Computed values

## CuFeAg2Sb2O8 (space group P-4)
DFT (PBEsol) results
enthalpy of formation: -0.73 eV atom⁻¹

## AgSc4AlSe8 (space group P-42m), -2.4% uniaxial strain along [100]
DFT (r2SCAN) results
calculated bandgap energy: 1.90 eV

## Zn2HgCdTe4 (space group Pm)
Stillinger-Weber (force field) results
arithmetic mean of the Voigt and Reuss shear moduli: 18.71 GPa
E_Hill: 49.70 GPa
νH: 0.328
polycrystalline longitudinal elastic wave velocity vl: 3.382 km/s
aggregate shear-wave velocity VS: 1.710 km/s
ΘD (elastic): 181.8 K

## SnGe2STe2 (space group Imm2)
PET-MAD-S 1.6 (machine-learned potential) results
enthalpy of formation: -0.12 eV atom⁻¹